Computed values

Q: What does DFT (PBEsol) give for orthorhombic K2PO3F [Pnma] (remark: doubtful)?
A: The harmonic average of the effective mass of holes over crystal directions is 3.537 m0.

Task: estimate the PBE+D3(BJ) result for the cubic Ba3Sr(110) surface [Fm-3m] (13.7 Å thick layer).
Answer: E_vac − E_F 2.45 eV

Task: estimate the DFT (PBEsol) result for the (100) surface of GaAl2 [C2/m] (7.0 Å film).
Answer: surface formation energy 0.71 J m⁻²

Q: What does DFT (LDA) give for triclinic InGaAl2O6 [P1]?
A: The electron effective mass is 0.29 m0.

Q: What does SevenNet-0 (machine-learned potential) give for VFeSb [F-43m]?
A: The V/N is 16.4 Å³/atom.

Task: estimate the MACE-MPA-0 (machine-learned potential) result for the point defect Si_Al in cubic Al [Fm-3m] (1 in every 27 substituted).
Answer: ΔE_sub 0.43 eV

Task: estimate the DFT (PBEsol) result for tetragonal AgCuSn [I4/mmm].
Answer: formation energy per atom 0.01 eV atom⁻¹

Q: What does HSE03 give for tetragonal ZrTi3VN5 [I4mm]?
A: The calculated VBM–CBM gap is 0.00 eV.

Q: What does PET-OMAD-S+D3(BJ) (machine-learned potential) give for S substituting for Se in SbSeI [P21/c] (1 in 12)?
A: The ΔE_sub is -0.26 eV.

Task: estimate the rev-vdW-DF2 result for monoclinic Fe2NiSe3 [P21/m] (remark: doubtful).
Answer: net magnetization 0.08 μ_B/atom

Task: estimate the PBE0@PBE result for the (11-20) surface of GaTaC2 [R3m] (6.9 Å film).
Answer: ionization potential (IP) 4.98 eV

Q: What does DFT (r2SCAN) give for the monoclinic MgCd2C3N6(010) surface [C2/m] (10.3 Å thick layer)?
A: The electron affinity χ is 2.47 eV.